First-principles data

TASK on r2SCAN+rVV10 geometries run on 2H-MoSe₂ (space group P63/mmc) doped with 2.0×10²¹ cm⁻³ rhenium occupying 12.5% of the molybdenum sites, layered bulk crystal, periodic neutral dopants, pristine r2SCAN+rVV10 cell, no SOC (remark: not checked against measurements) finished: Re character at the bottom of the conduction band = 17 %, E_c(minority spin) − E_c(majority spin) = 0.103 eV